Simulation summary

With r2SCAN ΔSCF on r2SCAN+rVV10 geometries, we obtain for a surface Al atom (bonded to 3 N, and to O of the adsorbate; 0.1 Å above the adsorbate-free surface's top heavy atom) beside the adsorbed product of the step MoO2Cl2 → MoO2Cl* + Cl* on AlN(10-10) (clean surface) (coverage 1.08 per nm²) (remark: its lab check passed, but had no case like this; the product may have lower forms) an Al 2p3/2 chemical shift referenced to the substrate's own Al 2p3/2 line of 0.83 eV, an initial-state contribution to the Al 2p3/2 core-level shift relative to the substrate peak of 0.61 eV and a final-state relaxation term in BE(Al 2p3/2) − BE(substrate Al 2p3/2) of 0.22 eV.